Computed values

PET-MAD-S 1.6 (machine-learned potential) run on AsP₂Pd₃Sr₂ in Immm, orthorhombic, neutral Sr on the Pd site (site 1 of 4), 32-atom cell, from the pure elements finished: E_f = 0.82 eV
r2SCAN run on C₂Nb₄SiSn in P6̄m2, hexagonal, neutral Nb on the Si site, 32-atom cell, from the pure elements finished: E_f = 2.88 eV
PET-MAD-S 1.6 (machine-learned potential) run on WMo3Se6Te2 in Imm2, neutral Se vacancy (site 2 of 3), 24-atom cell, from the pure elements (remark: doubtful: it includes the strain energy of another functional's geometry) finished: E_f = 3.01 eV
mBEEF run on As₂AuTi₆ in P31m, trigonal, neutral As monovacancy, 27-atom cell, from the pure elements (remark: doubtful: it includes the strain energy of another functional's geometry) finished: E_f = 4.72 eV
PET-OMat-S (machine-learned potential) run on YScAgIn in F-43m, neutral Sc vacancy, 32-atom cell, from the pure elements finished: E_f = 1.57 eV
r2SCAN run on Cd₅Se₅TeZn in Pmm2, orthorhombic, neutral Se monovacancy (site 4 of 5), 24-atom cell, from the pure elements finished: E_f = 2.96 eV
PBEsol run on Ca₂GaP₃Pt₇ in I4̄m2, tetragonal, neutral Pt monovacancy (site 1 of 4), 26-atom cell, from the pure elements finished: E_f = 1.25 eV
MS0 run on Bi₂Ca₂CsRb in P4mm, tetragonal, neutral Bi interstitial, 24-atom cell, from the pure elements (remark: doubtful: it includes the strain energy of another functional's geometry) finished: E_f = 1.11 eV